[r2SCAN+rVV10] bare MgO(100), surface O atom (bonded to 4 Mg, and to Si of the adsorbate; 0.6 Å above the adsorbate-free surface's top heavy atom) beside intact adsorbed SiHCl3, coverage 0.71 per nm² (remark: a bond of the surface opens): shortest bond length O-Mg = 2.25 Å, longest bond length O-Mg = 2.36 Å, bond length O-Si (to the adsorbate) = 1.66 Å